Calculated properties

crystal  space group  case  functional  remark  result
clean Mo(110) surface  -  reaction SiMe3(NMe2) → C5H14NSi* + H* (by C-H scission; SiMe3(NMe2) = (dimethylamino)trimethylsilane), 1.12 nm² supercell  r2SCAN+rVV10  not checked against measurements  ΔE_rxn (separated reactants → adsorbed products, surface annealed) -2.35 eV
gaseous Ti(OtBu)2⁺  -  doublet, cation of: bis(tert-butoxo)titanium  ωB97X-D3(BJ)  -  Hirshfeld charge of the titanium atom 0.97 e; Hirshfeld charge on each tert-butoxo ligand 0.02 e; Hirshfeld atomic spin population of titanium 1.01; Hirshfeld spin population on each tert-butoxo ligand 0.00
methylated amorphous SiO2 with 2.8 Si-CH3/nm² and 1.4 OH/nm² (model of SiOCH)  -  ethanethiol adsorbed, 10 Pa gas pressure, 1.45 nm² cell  transition-state theory on ωB97M-V//r2SCAN+rVV10  not checked against measurements; one patch of a glass that a learned potential made; the slab may have a lower form  log10 θ_eq of the intact molecule at 250 °C, neglecting reactions -6.6
fcc Ir  -  interstitial F (F_i) diffusion, path: the lowest for long-range travel  GGA-PBEsol  -  migration barrier 1.28 eV
hydroxylated m-HfO2(-111) slab with 2.3 singly coordinated and 2.3 bridge-bonded OH groups per nm² of surface  -  O atom (in C2H3O2; bonded to C, and to Hf of the surface; one of 2 alike) of reacted acetic acid (split into C2H3O2 (on Hf) and H (on O)), adsorbed at a surface density of 0.76 × 10¹⁴ per cm²  PBEsol ΔSCF on r2SCAN+rVV10 geometries  not checked against measurements; other products may be lower  O 1s binding energy minus that of O bonded to C in gaseous AcOH -1.02 eV
zinc-blende GaP  F-43m  Si substitutional on P, q = -1  GGA-PBEsol  -  direction-independent on-site spring constant k of silicon 13.5 eV/Å²
initially bare Ge(100), with buckled dimers (p(2×2)), after adsorbing 12.5 O per nm²  -  1.28 nm² cell  r2SCAN+rVV10  a rebuilt layer, which a real surface needn't reach  pre-modification mean Bader charge, lifted surface Ge bonded to 2 added O 0.03 e; mean Bader charge after the modification, lifted surface Ge bonded to 2 O of the added atoms 1.33 e
an isolated pair of neutral B and Zr atoms  -  lowest electronic state found  scalar-relativistic r2SCAN  -  ΔE from the lowest to the next-lowest electronic configuration found at R = 1 Å 0.33 eV; ΔE from the lowest to the next-lowest electronic configuration found at R = 1.1 Å 0.17 eV; ΔE from the lowest to the next-lowest electronic configuration found at R = 1.2 Å 0.89 eV; ΔE from the lowest to the next-lowest electronic configuration found at R = 1.6 Å 0.74 eV; ΔE from the lowest to the next-lowest electronic configuration found at R = 1.8 Å 0.02 eV
amorphous-phase Mo65P35  -  generated by melt quenching  r2SCAN on PBEsol geometries  a learned potential made the glass  D(E_F) 0.63 states/(eV atom)
aqueous cleavage of the In-O bond of [In(OH)3-OSi(OH)3]⁻ (a cluster model of a silicate of In) by H2O2 (keeping its O-O bond)  -  3 additional explicit waters, etchant concentration 1 mol L⁻¹, via initial coordination of the entering ligand to the metal, not the lowest route located  ωB97M-V/C-PCM//B3LYP-D4  this method missed its lab check; the metal has fewer neighbors than in many solids, so may react far more easily than its film; the metal may hold too few waters; ωB97M-V's barriers on metals are below measured ones; forms with a further bridge, which can be much lower, were left out  ΔG‡(25 °C, largest rise from reactants or any earlier minimum) 45.7 kJ mol⁻¹
O-site N dopant in a-InGaZnO4  -  E_F = E_CBM, chemical potentials from ½N2 and ½O2, O site with bonds of 1.85 Å to Ga, 2.05 Å to Zn, and 2.16 and 2.55 Å to In before substitution  HISS  a learned potential made the glass; not checked against measurements, and a related check on crystals missed; a single hole may be bound too weakly; one site in one model  E_f (q = 0) 4.71 eV
rutile SnO2  P42/mnm  Sn vacancy next to an O vacancy, charge -2, atom: O with 2 Sn at 1.92 to 1.94 Å, 2.2 Å from the defect  HSE06 ΔSCF on r2SCAN geometries  such values missed their lab check  change in oxygen 1s binding energy from its perfect-crystal value -2.44 eV
clean Si(100)-p(2×2) with buckled dimers  -  reaction SiMe3Cl → SiMe3* + Cl* (dissociative adsorption), 1.18 nm² surface cell  transition-state theory on HSE06-D3(BJ)//r2SCAN+rVV10  r2SCAN+rVV10 missed its lab check on barriers  decadic logarithm of the rate per available site in 1/s, from the gas phase over the barrier, at 1 Torr and 200 °C 4.6; decadic logarithm of the rate per available site in 1/s, from the gas phase over the barrier, at 1 Torr and 300 °C 3.9; decadic logarithm of the rate per available site in 1/s, from the gas phase over the barrier, at 1 Torr and 400 °C 3.4; base-10 logarithm of the rate constant (s⁻¹) at 100 °C, with the adsorbed state as the initial state 7.1; base-10 logarithm of the rate constant (s⁻¹) at 200 °C, with the adsorbed state as the initial state 8.0; base-10 logarithm of the rate constant (s⁻¹) at 300 °C, with the adsorbed state as the initial state 8.7
aqueous cleavage of the Sn-O bond of Sn(CH3)(OH)2-OSn(OH)2CH3 (a cluster model of a tin-oxo resist) by HO2⁻ (keeping its O-O bond)  -  3 additional explicit water molecules, 1 M etchant, pathway in which the metal first binds the incoming group  PBE0-D3(BJ)/SMD//B3LYP-D4  this method missed its lab check; no saddle was found, so a constrained structure stands in for it; includes the metal's uptake of water; the metal may hold too few waters; forms with a further bridge, which can be much lower, were left out  Gibbs energy ΔG of the Sn–O bond-breaking transition state TS3 at 25 °C referenced to infinitely separated reactants -7.0 kJ mol⁻¹
gaseous SiF3(OEt)  -  -  PBE0-D3(BJ)  -  μ 2.68 D; HOMO level -9.20 eV; computed frontier orbital energy gap 8.88 eV; ZPVE 212.3 kJ mol⁻¹; standard molar entropy at 298 K 377 J/(mol K); harmonic wavenumber of the most intense infrared absorption 1176 cm-1
Lu adatom on (100)-oriented L12 Al3Lu with a mixed Al/Lu outermost layer  -  unreconstructed surface, lowest-energy termination  GGA-PBEsol  the same calculation in r2SCAN missed its lab check on pure metals' adatoms  migration barrier 0.10 eV; effective diffusion barrier, formation energy plus migration barrier, stoichiometric crystal at 300 °C 2.86 eV